Calculated properties

[RPBE on r2SCAN geometries] GaN(0001), with NH2 on three in four of the top Ga atoms and NH3 on the rest, recoil ejection of NH3 from the surface, kick along the outward normal to the group NH3 as a whole, which has 1 N-Ga bond to the surface and whose N lies 0.55 Å below the highest atom, 1.05 nm² cell at 0 K (remark: not checked against measurements): unrelaxed binding energy of NH₃ (cost of removal as a neutral unit, all atoms fixed) = 1.48 eV
[RPBE on r2SCAN geometries] non-crystalline HfO₂ bearing 6.7 OH nm⁻², then with Cl in place of OH at 1.7 nm⁻², recoil ejection of Cl from the surface, kick along the outward normal to the Cl atom, which has 2 Cl-Hf bonds to the surface and lies 2.32 Å below the highest atom, 1.19 nm² cell at 0 K (remark: not checked against measurements; a learned potential made the glass): energy cost of removing a neutral chlorine atom with all atomic positions fixed = 5.22 eV
[HSE06 on r2SCAN geometries] bare α-Al2O3(0001), recoil ejection of Al from the surface, kick 50° from the outward normal at a random open azimuth to the Al atom, which has 3 Al-O bonds to the surface and is outermost, 1.37 nm² cell at 0 K (remark: not checked against measurements): energy cost of removing a neutral aluminum atom with all atomic positions fixed = 14.15 eV
[HSE06 on r2SCAN geometries] Cl-modified Si(100) (8.5 Cl atoms/nm² added to the clean p(2×2) buckled-dimer surface), recoil ejection of SiCl2 from the surface, kick along the outward normal to the group SiCl2 as a whole, which has 2 Si-Si bonds to the surface and whose Si lies 3.57 Å below the highest atom, 1.18 nm² cell at 0 K (remark: the same calculation in r2SCAN missed its lab check on differences between elements' cohesive energies): unrelaxed binding energy of SiCl₂ (cost of removal as a neutral unit, all atoms fixed) = 3.56 eV
[PBEsol on r2SCAN geometries] W(110), with half a layer of O in threefold hollows (2×1), recoil ejection of WO from the surface, kick along the outward normal to the group WO as a whole with ligands that it shared with its neighbours, which has 10 W-W and 2 O-W bonds to the surface and whose W lies 1.20 Å below the highest atom, 1.13 nm² cell at 0 K (remark: the same calculation in r2SCAN missed its lab check on differences between elements' cohesive energies): unrelaxed binding energy of WO (cost of removal as a neutral unit, all atoms fixed) = 13.02 eV
[PBEsol on r2SCAN geometries] initially bare Ge(100), with buckled dimers (p(2×2)), then modified (added HF: 3.1 per nm²), recoil ejection of F from the surface, kick along the outward normal to the F atom, which has 1 F-Ge bond to the surface and is outermost, 1.28 nm² cell at 0 K (remark: the same calculation in r2SCAN missed its lab check on differences between elements' cohesive energies): energy cost of removing a neutral fluorine atom with all atomic positions fixed = 5.20 eV
[r²SCAN] F/Al(100) at a coverage of 9.4 atoms/nm², recoil ejection of AlF from the surface, kick along the outward normal to the group AlF as a whole, which has 4 Al-F bonds to the surface and whose Al lies 2.09 Å below the highest atom, 1.27 nm² cell at 0 K (remark: this method missed its lab check on differences between elements' cohesive energies): unrelaxed binding energy of AlF (cost of removal as a neutral unit, all atoms fixed) = 7.38 eV
[r²SCAN] rearranged form of amorphous SiO2 with OH, then modified (OH replaced by Cl: 0.7 per nm²), recoil ejection of Cl from the surface, kick along the outward normal to the Cl atom, which has 1 Cl-Si bond to the surface and lies 0.81 Å below the highest atom, 1.45 nm² cell at 0 K (remark: not checked against measurements; a learned potential made the glass): energy cost of removing a neutral chlorine atom with all atomic positions fixed = 5.03 eV
[RPBE on r2SCAN geometries] rearranged amorphous InGaZnO₄ with OH, then modified by adding 0.9 HF per nm², recoil ejection of GaF from the surface, kick along the outward normal to the group GaF as a whole, which has 4 Ga-O bonds to the surface and whose Ga lies 1.70 Å below the highest atom, 1.16 nm² cell at 0 K (remark: not checked against measurements; a learned potential made the glass): unrelaxed binding energy of GaF (cost of removal as a neutral unit, all atoms fixed) = 6.65 eV
[RPBE on r2SCAN geometries] S/Cu(111) at a coverage of 18.2 atoms/nm², recoil ejection of S from the surface, kick along the outward normal to the S atom, which has 3 S-Cu bonds to the surface and is outermost, 0.66 nm² cell at 0 K (remark: the same calculation in r2SCAN missed its lab check on differences between elements' cohesive energies): energy cost of removing a neutral sulfur atom with all atomic positions fixed = 3.97 eV
[RPBE on r2SCAN geometries] Ru(0001), with a quarter layer of O in hcp hollows (2×2), recoil ejection of O from the surface, kick 25° from the outward normal at a random open azimuth to the O atom, which has 3 O-Ru bonds to the surface and is outermost, 1.01 nm² cell at 0 K (remark: the same calculation in r2SCAN missed its lab check on differences between elements' cohesive energies): energy cost of removing a neutral oxygen atom with all atomic positions fixed = 5.53 eV
[RPBE on r2SCAN geometries] monolayer of MoS2, then modified (S replaced by 2 O: 2.9 per nm²), recoil ejection of S from the surface, kick along the outward normal to the S atom, which has 4 S-Mo bonds to the surface and lies 2.17 Å below the highest atom, 1.40 nm² cell at 0 K (remark: not checked against measurements): energy cost of removing a neutral sulfur atom with all atomic positions fixed = 5.06 eV
[r²SCAN] bare MgO(100) modified by 2:1 F-for-O replacement (0.7/nm²), recoil ejection of MgF from the surface, kick along the outward normal to the group MgF as a whole with ligands that it shared with its neighbours, which has 4 Mg-O, 1 Mg-F and 1 F-Mg bonds to the surface and whose Mg lies 1.41 Å below the highest atom, 1.41 nm² cell at 0 K (remark: not checked against measurements): unrelaxed binding energy of MgF (cost of removal as a neutral unit, all atoms fixed) = 9.16 eV
[r2SCAN+rVV10 on r2SCAN geometries] (100) surface of TiN, initially bare, with 11.2 hydrogen atoms added per square nanometer, recoil ejection of TiH from the surface, kick along the outward normal to the group TiH as a whole, which has 4 Ti-N and 1 Ti-H bonds to the surface and whose Ti lies 2.67 Å below the highest atom, 0.71 nm² cell at 0 K (remark: not checked against measurements): unrelaxed binding energy of TiH (cost of removal as a neutral unit, all atoms fixed) = 8.28 eV